With r2SCAN, we obtain for MgPd2P (Pnma, No. 62) a Drude plasma energy ħΩ_p of 2.44 eV, an RMS Fermi velocity of 3.75 ×10⁵ m/s, a ρ0λ product of 34.0 ×10⁻¹⁶ Ω m², a min. plasma freq. of 1.93 eV, a largest principal plasma frequency of 2.81 eV and a ρλ product along the best axis of 26.6 ×10⁻¹⁶ Ω m².